Calculated properties

Crystal & Symmetry & Case & Functional & Remark & Result \\
\hline
a-Al$_2$O$_3$/a-InGaZn$_4$O$_7$ stack & - & Al atom (bonded to 5 O at 1.79 to 2.07 Å; 2.0 Å from the defect's centre; 1.8 Å into the amorphous Al2O3 from the interface) at an O vacancy with added 2 H (charge +4; 0.1 Å into the amorphous InGaZn4O7 from the interface) in a stack & r²SCAN ΔSCF on HSE06 geometries & atoms' shifts narrowly missed their lab check; one small model of the interface; includes a wider rearrangement of the stack; the passivant doesn't stay bonded at the defect; the frozen core made Al's shifts 12% off in test molecules & core-level Al 2p binding-energy shift (relative to the mean line inside the amorphous Al2O3 without the defect) 1.90 eV \\
amorphous mixed oxide of indium, gallium and zinc in the atomic proportions 2:2:1 & - & Zn atom (bonded to 4 O; 3.65 Å from the defect) at interstitial H (charge +1; as a hydroxyl; nearest metals In at 2.5 Å, In at 2.7 Å, In at 2.7 Å, In at 2.7 Å and Zn at 2.7 Å) & LAK on r²SCAN geometries & such values missed their lab check; a learned potential made the glass; includes a lasting rearrangement of the glass & quadrupole coupling C_Q of ⁶⁷Zn 16.3 MHz \\
otherwise H-covered Si(110) & - & reaction SiH2(g) → SiH2* (addition to dangling bonds; the Si atom bridges the two sites) at two bonded surface atoms (bare Si and bare Si), 1.25 nm² cell & r²SCAN+rVV10 & - & length of the new Si-Si bond in the product (shorter of two) 2.33 Å; length of the new Si-Si bond in the product (longer of two) 2.33 Å \\
the gas-phase reaction Ta(NMe2)5 + SiH4 → TaH(NMe2)4 + SiH3(NMe2) & - & - & ωB97M-V//PBE0-D3(BJ) & not checked against measurements & reaction enthalpy at 298 K 20.0 kJ/mol; Gibbs energy of reaction at 298 K and 1 bar 3 kJ/mol; Gibbs energy of reaction at 500 K and 1 bar -8 kJ/mol; Gibbs energy of reaction at 700 K and 1 bar -18 kJ/mol \\
unsupported (001) nanosheet comprising 6 cationic layers of m-HfO$_2$ (P21/c) & - & exchange of one O for 2 F on both faces, 1 per face per 26 Å² cell & PBEsol on r²SCAN+rVV10 geometries & not checked against measurements & surface energy (mean of both faces, relative to the crystal and free HF and H2O at 0 K) 0.06 J/m²; energy relative to the bulk monoclinic (P21/c) phase and free HF and H2O at 0 K 16.5 meV per cation; energy change from the bare film (per O replaced by 2 F, taking up HF and giving off H2O, negative if favorable) -2.697 eV; magnitude of the difference between its faces' vacuum levels 0.00 eV \\
bare (0001) surface of α-Al$_2$O$_3$ & - & C atom (in C5H5; bonded to H and 2 C, and to Al of the surface) of reacted ZrCp(NMe2)3 (split into C6H18N3Zr (on Al and O) and C5H5 (on Al)), areal coverage of 0.73 per square nanometer & r²SCAN+rVV10 & other products may be lower & bond length C-H 1.09 Å; bond length C-C 1.45 Å; bond length C-Al (to the surface) 2.05 Å; height above the adsorbate-free surface's top heavy atom 2.6 Å \\
amorphous SiO$_2$ with 4.1 OH groups per square nanometer & - & reaction O-H* + AlMe2(OiPr) → O-AlMe(OiPr)* + CH4 (first ligand exchange), 1.45 nm² surface cell & RPBE//r²SCAN+rVV10 & r2SCAN+rVV10 missed its lab check on barriers; one patch of a glass that a learned potential made; the reference surface relaxed to a lower form & activation barrier (from the adsorbed state) 0.09 eV; transition-state energy (relative to the separated reactants) 0.00 eV; reverse barrier (from the adsorbed products) 1.39 eV \\
the reaction Hhfac* → hfac* + H* on Ir(211) & - & Hhfac: hexafluoroacetylacetone (enol), hfac: hexafluoroacetylacetonate & r²SCAN+rVV10//rev-vdW-DF2 & not checked against measurements & reaction energy (each species adsorbed separately) -0.41 eV \\
gas-phase reaction SnMe3(O2CH) → SnHMe3 + CO2 & - & - & ωB97M(2)//PBE0-D3(BJ) & not checked against measurements & reaction enthalpy at 298 K 48.4 kJ/mol \\
a free-standing (100) film of 6 cation layers cut from monoclinic (P21/c) ZrO2 & - & with 1 H2O taken up on each face per 28 Å² cell & r²SCAN+rVV10 & not checked against measurements; sensitive to the arrangement of H; the k-mesh can miss a band edge & electron affinity (from the bulk band edge, mean of both faces) 2.77 eV \\
gallium nitride (GaN) & - & N monovacancy, total magnetization (μB): 0 for q = +1, 1 for q = 0 & HSE06 + one-dimensional multiphonon theory & other routes probably dominate; such values missed their lab check badly, and real capture can be far faster & direct multiphonon capture cross-section at 300 K (electron capture at charge +1) 2.1e-17 cm²; direct multiphonon capture cross-section at 150 K (electron capture at charge +1) 1.9e-18 cm²; direct multiphonon capture cross-section at 450 K (electron capture at charge +1) 5.1e-17 cm²; direct multiphonon capture coefficient at 300 K (electron capture at charge +1) 5.5e-10 cm³/s; activation energy of the capture cross-section near 300 K (electron capture at charge +1) 0.07 eV \\
initially bare rutile TiO2(110), after replacing 0.9 O per nm² by 2 F each & - & reaction O(surface) + 2 HF(g) → 2 F(surface) + H2O(g), 1.15 nm² cell & RPBE//r²SCAN+rVV10 & not checked against measurements; a rebuilt layer, which a real surface needn't reach; sensitive to the slab's thickness & mean reaction energy (from zero up to this coverage) -1.51 eV \\
silicon-rich amorphous SiN:H containing 13 at.% hydrogen (modeled as Si$_{52}$N$_{56}$H$_{16}$) & - & reaction Si-Si + HF → Si-F + H-Si of one molecule with one Si-Si bond, for cleavage of one 2.6 Å bond chosen for its low TS energy, with attack on Si bound to 2 N and 2 Si, the leaving-group Si joined to 1 N and 3 Si at 109°, 112° and 126° to the cleaved bond & transition-state theory on r²SCAN+rVV10 & not checked against measurements; the glass is a bond-switching model; no tunnelling or back reaction & log10 of the prefactor in s⁻¹ (including the zero-point term, 25 °C) 14.1; log10 of the rate constant in s⁻¹ (once the molecule is beside the bond, 400 °C) 6.0; log10 of the rate per bond in s⁻¹ (in equilibrium with the gas at 1 bar, 400 °C) 4.4; log10 of the prefactor in s⁻¹ (including the zero-point term, 400 °C) 13.0; log10 of the rate constant in s⁻¹ (once the molecule is beside the bond, 900 °C) 8.7; log10 of the rate per bond in s⁻¹ (in equilibrium with the gas at 1 bar, 900 °C) 5.1 \\
gaseous MoCp(NH2)⁻ & - & doublet, anion of: amido(cyclopentadienyl)molybdenum & ωB97X-D3(BJ) & - & zero-point energy 2.874 eV \\
SiBr$_3$I* → SiBr$_2$I* + Br* on the Si-terminated Mo$_3$Si(110) surface & - & - & RPBE//rev-vdW-DF2 & DFT didn't follow the whole path; the reactant is unbound in this method, so this means little & activation barrier from the adsorbed reactant 0.08 eV \\
AlCl3 on Ge(100)(2×1) with a single SH and a single H on each dimer, the SH groups aligned on one side of the row & - & coverage 0.78 × 10¹⁴ cm⁻², molecular state & r²SCAN+rVV10 & - & deformation energy of the surface 0.24 eV; deformation energy of the adsorbate 0.47 eV; interaction energy of the deformed adsorbate and surface -2.05 eV; nonlocal dispersion term of the adsorption energy -0.29 eV; zero-point energy change on adsorption 0.02 eV; highest harmonic wavenumber of the adsorbate 568 cm-1 \\
Mo & Im-3m, cubic & bound vacancy–argon pair, Ar coordinated by 14 Mo & r²SCAN+rVV10 on rescaled r²SCAN geometries & not checked against measurements & binding energy of interstitial Ar to the vacancy (positive if they attract, without zero-point energy) 7.67 eV; binding energy of interstitial Ar to the vacancy (positive if they attract, with zero-point energy from r2SCAN) 7.71 eV \\
reaction Ru(dmpd)2(g) + 14 HCOOH(g) → Ru(s) + 28 CO(g) + 25 H2(g) & - & dmpd: 2,4-dimethylpentadienyl & rev-vdW-DF2 & this method missed its lab check, putting depositions too far uphill & electronic reaction energy 35.46 eV; reaction free energy with each gas at 1 bar (200 °C) 3.93 eV; reaction free energy with each gas at 1 bar (300 °C) -1.31 eV; reaction free energy with each gas at 1 bar (400 °C) -6.59 eV \\
interstitial H in the GeO$_2$/Ge(001) interface region & - & depth of 2.4 Å in amorphous GeO$_2$ from interface 1, 1 O neighbor(s) in charge state +1, 1 O neighbor(s) in charge state -1 & DFT (r2SCAN) & one site in one model; shallow levels aren't counted; the H stays a proton, with its electrons on the stack's own atoms & stable charge across the gap of Ge -1 e \\
gas-phase EI fragmentation GeF$_4$(OH$_2$) + e⁻ → [GeF$_3$(OH$_2$)]⁺ + F + 2e⁻ & - & - & ωB97M-V//ωB97X-D3(BJ) & not checked against measurements & thermochemical threshold energy at 0 K 12.90 eV \\
chlorine interstitial (Cl_i) in amorphous In-Zn oxide with In:Zn = 5:1 & - & mean across sites, E$_F$ at CBM, reservoir ½Cl$_2$ & HISS & a learned potential made the glass; not checked against measurements & formation energy (charge -1) -1.14 eV \\
BH/Rh(211) & - & surface cell area 1.07 nm² & RPBE//rev-vdW-DF2 & - & mean formation energy per adsorbate (20.6 per nm², against BH3(g) and H2(g)) -1.30 eV; mean formation energy per adsorbate (22.5 per nm², against BH3(g) and H2(g)) -1.22 eV \\
gaseous Mo(MeCp)2 & - & name: bis(methylcyclopentadienyl)molybdenum & ωB97M-V//ωB97X-D3(BJ) & - & Mo 4d share of the orbital emptied by vertical ionization 80 %; C 2p share of the orbital emptied by vertical ionization 19 %; root-mean-square radius of the orbital emptied by vertical ionization 1.6 Å \\
amorphous mixed oxide of indium, gallium and zinc in the atomic proportions 1:3:2 & - & In atom (neighbours O at 1.96, 2.08, 2.10 and 2.14 Å; nearest metal Ga at 3.14 Å; 2.45 Å from the defect) at an O vacancy (charge +2; the missing O was bonded to 1 In, 1 Ga and 2 Zn; nearest metals In at 2.4 Å, Zn at 2.5 Å, Zn at 2.8 Å, Ga at 3.0 Å and Ga at 3.3 Å) & HSE06 on r²SCAN geometries & such values missed their lab check, which had only other elements; a learned potential made the glass & quadrupole coupling C_Q of ¹¹⁵In -316 MHz; field-gradient asymmetry η 0.46 \\